Within PBEsol+SOC, La2Sb [I4/mmm] is found to have a DOS within ~0.2 eV of EF of 1.407 states/eV per atom.

Within DFT-LDA, 1T-tantalum(IV) sulfide [No. 164] (uniaxial strain ∥ [11-20]: -2.25%, transverse dimensions constant) is found to have a DOS within ~0.2 eV of EF of 0.452 states/eV per atom and an average Fermi velocity of 5.803 10⁵ m/s.

monoclinic NbTe2 [C2/m] (+4.5% biaxial strain in the (010) plane, other dimensions held) was studied in GGA-PBEsol, where its DOS within ~0.2 eV of EF equals 0.425 states/eV per atom, its strain energy equals 26.44 meV per atom and its average in-plane normal stress (+ tensile, − compressive) equals 3.537 GPa.

Ga5Sn3 [No. 123] was studied in GGA-PBEsol, where its DOS within ~0.2 eV of EF equals 0.465 states/eV per atom.